Calculated properties

DFT (r2SCAN) predicts that an Y atom occupying a Zn lattice site in IGZO (R3m) (ordered approximant, net defect charge +1 e) has a minimum yttrium–oxygen separation r_min of 2.13 angstrom, an Y–O stretching force constant for the nearest O atom of 9.6 eV/Å², an yttrium–oxygen separation for the 2nd through 4th closest neighboring oxygen atoms of 2.15 angstrom, an Y–O stretching force constant for the 2nd to 4th nearest O atoms of 9.4 eV/Å², an Y–O distance (5th nearest O atom) of 2.40 angstrom and a bond-stretching force constant k between Y and its 5th closest O atom of 1.8 eV/Å².